[ωB97M-V/SMD//B3LYP-D4] aqueous cleavage of the Si-C bond of Si(CH2SiH3)(OH)2-CH2SiH3 (a cluster model of SiC or SiCO) by water (helped by H2PO4⁻), 3 further explicit waters, etchant at 1 mol/L, dissociative path (remark: this method missed its lab check; no saddle was found, so a constrained structure stands in for it): G(TS2) − G(separated reactants) at 25 °C (TS2: Si–O formation + 3 H transfers) = 113.0 kJ/mol
[ωB97M-V/C-PCM//B3LYP-D4 with no outer waters and a literature proton hydration energy] the aqueous equilibrium [InCl(H2O)5]²⁺ ⇌ [InCl(OH)(H2O)4]⁺ + H⁺ (remark: the same calculation in ωB97M-V/SMD missed its lab check): −log₁₀ Ka (T = 25 °C) = -5.0
[PBEsol on HSE06 geometries] diamond cubic Si (Fd-3m), S on Si's site next to interstitial Cl, charge 0, spin 1/2, about Cs symmetry, nucleus: Cl with 1 Si at 2.09 Å, part of the defect, 2.76 Å from the atom with the most spin (remark: the isotropic part lacks core polarization; in a test radical the isotropic part was over 25% off the all-electron value): isotropic hyperfine parameter A_iso of chlorine-35 = 60.4 MHz, axial part b of the chlorine-35 hyperfine interaction (where A∥ = a + 2b) = -0.82 MHz
[PBEsol on HSE06 geometries] monoclinic HfO2 (P21/c), Si on Hf's site next to a vacancy of O, charge -1, spin 1/2, on the O site with 3 Hf at a mean 2.08 Å, about C1 symmetry, nucleus: Hf with 6 O at 2.02 to 2.20 Å, 3.42 Å from the atom with the most spin (remark: the isotropic part lacks core polarization): A_iso(¹⁷⁷Hf) = 32.7 MHz, ¹⁷⁷Hf dipolar HFC A_dip (A∥ = A_iso + 2A_dip) = 2.47 MHz
[GGA-PBEsol] supported Sb_2 cluster on bare α-Al2O3(0001), unreacted with the surface (remark: the same calculation in r2SCAN+rVV10 missed its lab check; the heaped form may be barely stable, or a saddle; the flat form isn't level): energy of the heaped or upright form less the flat-lying form = 0.85 eV
[transition-state theory on r2SCAN+rVV10] clean TiN (100) facet, reaction Si(nPr)Cl3 → SiC3H7Cl2* + Cl* (Si(nPr)Cl3 = trichloro(propyl)silane), 1.16 nm² cell, gas at 10 Pa (remark: this method missed its lab check on sticking probabilities; its electronic state is in doubt; with estimated vibrations): log10 of the site-normalized net reaction rate in s⁻¹ at 150 °C, with competing channels neglected = -3.2, log10 of the site-normalized net reaction rate in s⁻¹ at 250 °C, with competing channels neglected = -0.1, log10 of the site-normalized net reaction rate in s⁻¹ at 350 °C, with competing channels neglected = 1.8, log10 of the site-normalized net reaction rate in s⁻¹ at 450 °C, with competing channels neglected = 1.6
[r2SCAN-D4//ωB97X-D3(BJ)] Br⁻ formation via the gas-phase ion-pair process IBr + e → Br⁻ + I⁺ + e (remark: not checked against measurements): thermochemical threshold at 0 K = 8.84 eV
[RPA@PBEsol//r2SCAN+rVV10] MoO2Cl2 on an unpassivated Ge(100) wafer surface, p(2×2) with buckled dimers, coverage 0.78 per nm², intact (remark: not checked against measurements): adsorption energy, defined as E(adsorbate/surface) − E(surface) − E(free adsorbate) = -1.38 eV
[transition-state theory on optB88-vdW//r2SCAN+rVV10] amorphous Si2N2O (1.7 NH2/nm², 3.4 OH/nm², 3.4 NH/nm²), reaction BuSH → SBu* + H* (by S-H scission, opening one of the surface's Si-N bonds; BuSH = butanethiol), 1.18 nm² cell, gas at 10 Pa (remark: r2SCAN+rVV10 missed its lab check on sticking probabilities; its edge-sharing tetrahedra may be unusually reactive; one patch of a glass that a learned potential made; the slab has a lower form; with estimated vibrations): log10 of the first-order rate constant for reaction of the adsorbed species, in s⁻¹, at 250 °C = -3.1
[rev-vdW-DF2] reaction Mo(CH3C(CH2)(CH3)N)((CH3)3CN)(N(CH3)2)2* → Mo((CH3)3CN)(N(CH3)2)2* + CH3C(CH2)(CH3)N* on Mo(111) (remark: this method missed its lab check; further bonds break past the saddle): forward barrier Ea,fwd, referenced to the adsorbed reactant = 0.24 eV
[PBEsol at r2SCAN's lattice] ZnO, fluorine–nitrogen defect pair (F_{O}–N_{O}), charge 0, Cs symmetry: mean N–Zn distance over 4 neighbors of the defect N atom in a 72-site cell with one k-point = 1.903 Å, mean F–Zn distance over 3 neighbors of the defect F atom in a 72-site cell with one k-point = 2.139 Å
[rev-vdW-DF2] stepped Rh(211) slab with one Br-for-Rh substitution in its topmost atomic plane, Br relaxes off the site (remark: this method missed its lab check on pure metals): Br-for-Rh substitutional energy with μ(Br) = E(HBr, gas) − ½E(H2, gas) and μ(Rh) = E(solid Rh) per atom = -1.56 eV, E_seg (vs. equivalent site 4.5 Å deep, negative when this site is preferred) = -4.74 eV
[PBE0-D3(BJ)//ωB97X-D3(BJ)] gas-phase dissociative ionization e⁻ + Ru(Me-amd)2(CO) → Ru(Me-amd)2⁺ + CO + 2 e⁻, Me-amd: N,N'-dimethylacetamidinato (remark: not checked against measurements; a ground state's spin is unsure): thermochemical threshold at 0 K = 7.89 eV
[rev-vdW-DF2//r2SCAN+rVV10] a-Si3N4 with an areal density of 4.3 per nm² for NH2 and 4.3 per nm² for NH, reaction [C2H3O2]* + MoCl5 → Cl* + [C2H3O2]MoCl4 at a full inhibitor layer of acetic acid (bound by AcOH + NH2* → C2H3O2* + NH3; 4.3 per nm²), 1.16 nm² cell (remark: not checked against measurements; an unconfirmed saddle; its edge-sharing tetrahedra may be unusually reactive; one patch of a glass that a learned potential made; the slab has a lower form): ΔETS (vs. separated reactants) = 1.20 eV, barrier height measured from the adsorbed state = 1.92 eV
[CCSD(T)//ωB97X-D3(BJ)] gas-phase dissociative electron attachment e⁻ + GeHEt2 → GeHEt⁻ + C2H5 (remark: not checked against measurements): thermochemical threshold at 0 K = 1.16 eV
[r²SCAN] tetragonal Ti2N (P42/mnm), Co impurity, rich limits set by the pure elements or spontaneous vacancies, ignoring other compounds (remark: this method missed its lab check): activation energy for Ti-vacancy-mediated diffusion at equilibrium under Ti-rich conditions, referenced to the most stable site = 6.44 eV, equilibrium activation energy Q for diffusion via Ti vacancies in the N-rich limit, measured from its lowest-energy site = 3.53 eV
[rev-vdW-DF2] substitutional In at a site 2.3 Å below the Pd(111) surface (remark: this method missed its lab check on pure metals): substitutional incorporation energy (In source: gaseous InH3 minus 3/2 H2, Pd sink: crystalline Pd) = -4.19 eV, E_seg (vs. equivalent site 4.5 Å deep, negative when this site is preferred) = -0.16 eV
[ωB97X-D3(BJ)] the gas-phase reaction MoOCl4 + HOSiH2OSiH2OH → Mo(OSiH2OSiH2OH)(OH)Cl4, second reactant: a molecular model of a pair of neighbouring silanols; surface modeled: silica: r_Mo–O (new bond, product geometry) = 1.82 Å, product Mayer bond order for the newly created Mo–O bond = 1.06, H-O distance (shorter new bond in the product) = 0.98 Å, H-O Mayer bond order (shorter new bond in the product) = 0.89, H-O distance (longer new bond in the product) = 1.02 Å, H-O Mayer bond order (longer new bond in the product) = 0.82
[HSE06 on r2SCAN geometries] a-InZnO (In:Zn = 5:1), Zn atom (bonded to 4 O; 3.25 Å from the defect) at an O vacancy (charge +2; the missing O was bonded to 4 In; nearest metals In at 2.3 Å, In at 2.5 Å, In at 2.6 Å, In at 2.7 Å and Zn at 3.2 Å) (remark: such values missed their lab check; a learned potential made the glass; the sign means little, as η is near 1): electric quadrupole interaction constant C_Q(⁶⁷Zn) = 18.1 MHz
[GGA-PBEsol] Te-doped tetragonal ZrO2 (P42/nmc) with 6.25% of the cation sites substituted, stress-free, one quasi-random Zr30Te2O64 cell (remark: not checked against measurements): shortest pseudocubic lattice parameter = 5.089 Å, intermediate pseudocubic lattice parameter = 5.091 Å, maximum pseudocubic lattice parameter = 5.198 Å
[r²SCAN] amorphous In-Ga-Zn-O (In:Ga:Zn = 4:2:3), O atom (bonded to 1 In, 1 Ga and 2 Zn; 3.12 Å from the defect) at interstitial H (charge +1; as a hydroxyl; nearest metals Zn at 2.3 Å, In at 2.4 Å, Ga at 2.5 Å, Zn at 2.7 Å and In at 3.0 Å) (remark: such values missed their lab check; a learned potential made the glass; includes a lasting rearrangement of the glass): ¹⁷O quadrupolar coupling constant C_Q = 2.64 MHz, asymmetry parameter η of the electric field gradient tensor = 0.50
[r2SCAN+rVV10] antipolar orthorhombic (Pbca) Hf0.5Zr0.5O2 with Mg on 6.25% of the cation sites and compensating vacancies on 3.12% of the O sites, stress-free, one quasi-random Hf15Zr15Mg2O62 cell: effective coordination number (ECN) of O = 3.4, mean bond distance of O to its bonded neighbours = 2.133 Å
[PBEsol (partly with r2SCAN force constants) + T-matrix and Boltzmann transport] β-Ga2O3, oxygen vacancies, threefold (two tetrahedral Ga neighbors) O site, neutral, 1e20 defects/cm³, axes b < c < a (remark: the same calculation in r2SCAN missed its lab check; a lower structure may have been missed; this charge state may not be the stable one): a-axis phonon thermal conductivity at room temperature = 11.4 W/mK, phonon thermal conductivity in the b direction at room temperature = 19.1 W/mK, phonon thermal conductivity normal to the (001) plane at room temperature = 15.0 W/mK
[GGA-PBEsol] amorphous SiO2 with 4.1 OH per nm², band of the symmetric C-H stretch of CH3 bonded to O (2 modes per cell) at the reacting site after the step O-H* + Si(nPr)(OMe)3 → O-Si(nPr)(OMe)2* + MeOH, 1.5 nm² cell (remark: such values missed their lab check in r2SCAN+rVV10; one small patch, and a learned potential made the glass; the product may have lower forms): intensity-weighted band center in the harmonic approximation = 2939 cm^-1
[RPBE ΔSCF on r2SCAN+rVV10 geometries] clean (110)-oriented RuAl surface, Cl atom (bonded to W) of intact adsorbed WCl5, coverage 1.00 per nm² (remark: its lab check passed, but had no case like this; at best metastable, as a reacted form is lower; a charge-transfer final state, so the main line may lie higher): Cl 2p3/2 core-level binding energy (CLBE, Fermi-level reference, aligned to one measured peak) = 197.41 eV
[a collision-limit estimate on CCSD(T)//PBE0-D3(BJ) with Lindemann falloff] gas-phase reaction Ru(cymene)(chd) → Ru(chd) + cymene, chd: 1,3-cyclohexadiene, cymene: p-cymene (remark: not checked against measurements): decadic logarithm of the maximum rate coefficient in s⁻¹ at 300 °C in 100 Pa of N2 = -10.9
[B2GP-PLYP-D3(BJ)//ωB97X-D3(BJ)] gas-phase dissociative electron attachment e⁻ + tBuNHNH2 → (CH3)2CNHNH2⁻ (as loosely held pieces) + CH3, parent molecule: tert-butylhydrazine (remark: not checked against measurements): thermochemical threshold at 0 K = 1.81 eV
[HSE] L12 TaIr3 (Pm-3m), r2SCAN structure: vF (Fermi-surface average) = 9.27 ×10⁵ m/s
[LAK on r2SCAN geometries] amorphous In-Ga-Zn-O (In:Ga:Zn = 1:1:4), O atom (bonded to 1 In and 2 Ga at 1.83 to 2.18 Å), defect-free, quenched sample 4 (remark: such values missed their lab check; a learned potential made the glass): ¹⁷O quadrupolar coupling constant C_Q = 4.54 MHz
[r2SCAN+rVV10] initially bare Si0.5Ge0.5(100), with buckled dimers (p(2×2)), after adsorbing 13.1 F per nm², 1.23 nm² cell (remark: a rebuilt layer, which a real surface needn't reach; from a provisional projection; one random arrangement of the alloy): average ICOHP per intact back bond to Ge or Si prior to modification, for surface Si subsequently coordinated by 2 added F = -5.60 eV, post-modification mean ICOHP of intact back-bonds to Ge and Si at surface Si sites with 2 added F = -5.85 eV
[optB88-vdW//rev-vdW-DF2] reaction cyclo[C(CH3)(NCH3)N(CH3)Si]* → SiN(C(CH3)(NCH3))(CH3)* on Ru(10-11) (remark: the same calculation in rev-vdW-DF2 missed its lab check; a pose with a barely broken bond is lower; DFT didn't follow the whole path): forward barrier Ea,fwd, referenced to the adsorbed reactant = 0.56 eV
[DFT-LDA] gadolinium and titanium co-doped monoclinic HfO2 (P21/c) on 6.25% and 3.12% of cation sites respectively, with 1.56% of O sites vacant for charge compensation, stress-free, one quasi-random Hf29Gd2TiO63 cell (remark: not checked against measurements): average high-frequency dielectric constant ε∞ = 4.98